First-principles data

a tetragonal Cu1 N2 P1(101) slab in I-42d was studied in r2SCAN+rVV10 (remark: may be polar), where its surface energy σ equals 2.04 J m⁻².
β-boron oxide in Cmc2_1 was studied in r2SCAN meta-GGA, where its D_calc equals 3.10 g/cm^3, its energy relative to the most stable decomposition products equals 11 meV/atom and its cohesive energy of the solid equals 6.71 eV/atom. When B2O3 (Cmc21) is measured, the density is 3.11 g/cm³ (B2O3-II). When B2O3 (phase not stated) is measured, the cohesive energy is 6.467 eV per atom (heats of formation).
Within r2SCAN+rVV10, tetragonal ordered Sn0.25Ge0.75 in P-4m2 is found to have a bulk modulus B_0 of 63 GPa.
Within Boltzmann equation in r2SCAN, orthorhombic Ba1 N2 Si1 in Cmce is found to have a relative coherence contribution to the lattice thermal conductivity at room temperature (BTE, r2SCAN) of 3.01 %, a max-to-min anisotropy ratio of the phonon thermal conductivity at room temperature from r²SCAN BTE calculations of 2.59, a smallest principal value of the lattice thermal conductivity tensor at room temperature from the Boltzmann transport equation with r²SCAN of 3.85 W/mK, a mean fractional phonon linewidth at room temperature from r²SCAN Boltzmann transport calculations of 1.28 % and an average κ_L at room temperature (BTE, r2SCAN) of 7.64 W/mK.
Within r2SCAN meta-GGA, tetragonal Sb2 Sc3 Te1 in I4/mmm is found to have a bulk modulus B_0 of 69 GPa.
Within GGA-PBEsol, Ti3GeC in Cmcm is found to have an electrical resistivity due to phonon scattering at room temperature along the least resistive direction of 15.21 μΩ cm, a ratio of the largest to the smallest principal resistivity of 3.51, a phonon contribution to the electrical resistivity at 77 K (Ziman formula) of 2.43 μΩ cm, a temperature coefficient of the phonon-limited resistivity at room temperature of 0.411 % per K, a Drude relaxation time at room temperature of 13.4 fs and a plasma frequency (PBEsol) of 3.72 eV.
Within r2SCAN+rVV10, monoclinic Au1 Ir1 Te4 in P2/m is found to have an atomic volume of 26.6 Å³ per atom.
Cr3MnGa2 in P4mm was studied in r2SCAN, for the best-conducting or the mean polarisation (remark: above a zero of ε1 at 0.78 eV that is too damped to count), where its lowest plasmon energy for the most conductive or the average polarisation equals 15.91 eV.
Within r2SCAN meta-GGA, rhombohedral Rh2 Sr3 in R-3 is found to have an rms group velocity of electrons at the Fermi energy of 2.11 10⁵ m/s, a plasma frequency ω_p along a of 1.47 eV, a plasma frequency along the b axis of 1.47 eV and a plasma frequency for light polarized along c of 1.60 eV.
tetragonal ordered Mg0.8Cd0.2Te in I-4 was studied in r2SCAN+rVV10, where its shear modulus equals 13 GPa and its elastic modulus equals 36 GPa.
Within r2SCAN meta-GGA, tetragonal Co1 La1 N3 in P4bm (spin polarisation off) is found to have an atomic volume of 12.0 Å³ per atom.
Within r2SCAN+rVV10, an orthorhombic Bi1 Ga1 La1 Sb1(130) slab in C222_1 is found to have a surface energy σ of 0.82 J m⁻².
The (01-11) surface of Ho2O2Se in P-3m1 was studied in r2SCAN+rVV10, where its surface energy σ equals 0.93 J m⁻².
Within r2SCAN meta-GGA, GaSbO4 in P21/c is found to have an ε_elec from r2SCAN of 4.07.
Within Boltzmann equation in the hybrid HSE06, with Ga's mass set to 300, trigonal Ga1 Ge1 O3 in P-31m (temperature: 300, mass of: Ga, mass: 300.0) is found to have a HSE06 Boltzmann-transport mean phonon thermal conductivity at room temperature with mass substitution on one element of 19.77 W/mK, a lattice thermal conductivity along the most conductive direction at room temperature from the Boltzmann transport equation (HSE06, atomic mass of one element changed) of 21.69 W/mK, a lattice thermal conductivity along the least conductive direction at room temperature (BTE, HSE06, atomic mass of one element changed) of 15.93 W/mK, a κ_ph along the most conductive direction divided by κ_ph along the least conductive at room temperature (Peierls–Boltzmann equation, HSE06, one element's mass artificially changed) of 1.36, a HSE06-BTE mean phonon thermal conductivity κ_ph at room temperature with no isotope disorder and the mass of one element substituted of 20.29 W/mK and a mean frequency-normalised phonon broadening at room temperature from HSE06 Boltzmann transport with one element's atomic mass artificially changed of 1.10 %.
rhombohedral O14 Sn1 Ti3 Y4 in R-3m (gap: own) was studied in MPB, on r2SCAN, where its shortest wavelength with anomalous dispersion in a waveguide equals 758 nm.